At the r2SCAN+U level, CrLiSi$_2$O$_6$ pyroxene [C2/c] (element: Li) shows an energy above the convex hull with all lithium removed of 115 meV/atom.
According to r²SCAN, LiCoVO4 [Imma] (element: Li) has an energy above the convex hull with all lithium removed of 56 meV/atom.
At the r2SCAN+U level, LiMn$_2$O$_6$As [P$\bar{1}$] (element: Li) shows an energy above the convex hull with all lithium removed of 49 meV/atom.
At the r²SCAN level, LiCrGeO4 [Imma] (element: Li) shows an energy above the convex hull with all lithium removed of 241 meV/atom.
According to r2SCAN+U, Mo$_2$CrLiO$_8$ [P1] (element: Li) has an energy above the convex hull with all lithium removed of 95 meV/atom.
According to r²SCAN, FeCaLiF$_6$ [P4$_2$/m] (element: Li) has an energy above the convex hull with all lithium removed of 27 meV/atom.
According to r²SCAN, RhMgLiCl$_6$ [P2/m] (element: Li) has an energy above the convex hull with all lithium removed of 69 meV/atom.
At the r2SCAN+U level, LiCrVO4F [P-1] (element: Li) shows an energy above the convex hull with all lithium removed of 87 meV/atom.
According to r2SCAN+U, Co$_2$LiO$_4$ [Imma] (element: Li) has an energy above the convex hull with all lithium removed of 242 meV/atom.
According to r2SCAN+U, FeMgLiF$_6$ [P$\bar{4}$2$_1$m] (element: Li) has an energy above the convex hull with all lithium removed of 129 meV/atom.
According to r2SCAN+U, Cr$_2$LiAsO$_6$ [R3] (element: Li) has an energy above the convex hull with all lithium removed of 186 meV/atom.
According to r2SCAN+U, LiMnF4 [P21/c] (element: Li) has an energy above the convex hull with all lithium removed of 43 meV/atom.